DFT results

DFT (LDA) run on magnesium gallium aluminum oxide (MgGaAlO4) [Imma] (remark: doubtful: it includes the strain energy of another functional's geometry) finished: E_form = -2.89 eV per atom
DFT-PBE run on La2MoFeSn2 intermetallic [P-4m2] finished: E_form = -0.19 eV per atom
DFT-PBE run on manganese diselenide [Pa-3], spins ferromagnetic finished: E_form = -0.29 eV per atom
DFT (LDA) run on ordered In1.5Al0.5BN3 [P31m] finished: E_form = -0.40 eV per atom
DFT (LDA) run on tin magnesium oxide (SnMgO2) [P4/nmm] finished: E_form = -1.83 eV per atom
DFT-PBE run on SiWS5 [I4mm] (remark: doubtful: it includes the strain energy of another functional's geometry) finished: E_form = 0.13 eV per atom
DFT (LDA) run on ordered Si0.5Ge0.5 [P63/mmc] finished: E_form = 0.35 eV per atom
MACE-MPA-0 (machine-learned potential) run on barium carbide (Ba3C) [P63/mcm] finished: E_form = 0.36 eV per atom
DFT-PBEsol run on aluminum vanadium sulfide (AlVS4), 2D slab finished: E_form = -0.80 eV per atom
DFT-PBEsol run on CuAlSn2P4 [I-4] finished: E_form = -0.21 eV per atom
DFT-PBEsol run on Ru3Sb [Pm-3m] finished: E_form = 0.29 eV per atom
DFT-PBE run on ZnCaGe2O6 [P4/mmm] finished: E_form = -1.49 eV per atom